Simulation summary

K$_5$Cu$_4$O$_7$(O$_2$) (P1) | r2SCAN (remark: the magnetic order is undecided) | magnetic moment: 0.06 μB per atom
KTl (Pm-3m) | r2SCAN | magnetic moment: 0.00 μB per atom
CaBeF4 (Fmm2) | PBE | mean atomic volume: 12.4 Å³ per atom
NaRhF6 (I-4m2) | r2SCAN | largest atomic magnetic moment: 0.98 μB | saturation magnetic polarisation J$_s$: 0.00 T | energy gain of the FM state over the most stable alternative spin configuration: -10 meV per magnetic atom
Ni5CuB4 (C2/m) | PBE | bulk modulus B: 221 GPa
NaFe2F6 (P2) | r2SCAN+U | formation energy per atom: -2.66 eV/atom
Mn$_2$O$_3$(OH) (Pm) | r2SCAN+U (remark: the magnetic order is undecided) | magnetic moment: 1.00 μB per atom
Be$_2$RuN$_3$ (P6$_3$/mmc) | a learned potential, which relaxed it where DFT didn't | volume from machine-learning force field relaxation without DFT refinement: 8.24 Å³ per atom | E$_{form}$ (relaxed and evaluated with an ML potential): -0.345 eV/atom | ML-predicted energy above hull at the ML-relaxed geometry: 349 meV/atom
MoAl$_3$ (C2/m) | r2SCAN | calculated density: 4.91 g/cm^3 | decomposition energy (negative if stable): -5 meV/atom | cohesive energy E$_c$: 4.46 eV/atom | DOS at the Fermi level: 0.02 per eV per atom
Nb9Se (P21/m) | r2SCAN+rVV10 | magnetic moment: 0.00 μB per atom
Ba2SiP4 (I-42d) | r2SCAN | mean atomic volume: 26.1 Å³ per atom
AgBi$_2$O$_2$Cl$_3$ (I4/mmm) | r2SCAN+rVV10 | G-modulus: 19.5 GPa | Young's modulus E: 52.5 GPa
KLi$_2$BO$_3$ (Pnma) | G0W0 with the Bethe-Salpeter equation (from r2SCAN) | theoretical E$_g$^opt (G0W0+BSE): 6.56 eV | lowest direct exciton energy (G0W0+BSE): 6.56 eV | theoretical exciton binding energy E$_b$ accounted for in the optical band gap: 1.12 eV
MnNi$_2$P$_2$ (Fmmm) | r2SCAN+rVV10 | mean atomic volume: 12.6 Å³ per atom
LaRh$_3$TlS$_2$ (R$\bar{3}$m) | PBE | calculated density: 8.36 g/cm^3 | decomposition energy (negative if stable): 121 meV/atom | cohesive energy E$_c$: 4.98 eV/atom | DOS at the Fermi level: 0.46 per eV per atom
dolomite calcium magnesium carbonate (R$\bar{3}$) | PBE | magnetic moment: 0.00 μB per atom
Cs$_2$CuSb (Cmcm) | HSEsol | formation energy per atom: -0.39 eV/atom
BaCdSi$_4$S$_{10}$ (I$\bar{4}$) | HSE06 | theoretical minimum vertical gap between the valence and conduction bands: 4.08 eV
RaBaPbTeO$_6$ (I$\bar{4}$) | r2SCAN, harmonic | r2SCAN-calculated lowest optical vibrational frequency at Γ (minus sign for imaginary modes): 23 1/cm | highest Γ-point phonon frequency without LO-TO splitting (r2SCAN): 665 1/cm | lowest r2SCAN vibrational frequency among modes that double the unit cell (negative for an imaginary mode): 26 1/cm | largest imaginary phonon frequency (r2SCAN, given as negative, 0 if none): 0 1/cm | r²SCAN maximum phonon frequency ω$_{max}$: 674 1/cm | mean vibrational frequency from the r²SCAN functional: 262 1/cm
TiTa$_2$Os$_5$B$_2$ (P4/mbm) | PBE | formation energy per atom: -0.49 eV/atom
zinc-blende magnesium selenide (F$\bar{4}$3m) | DD-r2SCANH with spin-orbit coupling | theoretical energy gap: 4.51 eV [measured: band gap 4.0 eV (zincblende)]
Ni$_2$FeOF$_5$ (Pmn2$_1$) | r2SCAN+U | mean atomic volume: 11.1 Å³ per atom
monoclinic iron phosphate | r2SCAN+U | formation energy per atom: -2.19 eV/atom [measured: FePO4 (heterosite, Pnma): formation enthalpy -299.6 kcal/mol]
PbPtCl$_6$ (lead hexachloroplatinate) (F$\bar{4}$3m) | HSE06 | theoretical minimum vertical gap between the valence and conduction bands: 2.92 eV